DFT results

formula & symmetry & method & volumetric mass density [g/cm³] & energy above the convex hull of competing phases [meV atom⁻¹] & atomization energy per atom [eV atom⁻¹] & electronic density of states at the Fermi level N(E$_F$) [per eV per atom] \\
\hline
VMnFe$_4$Si$_2$ & P4/mmm & r2SCAN meta-GGA & 7.16 & 44 & 4.76 & 0.39 \\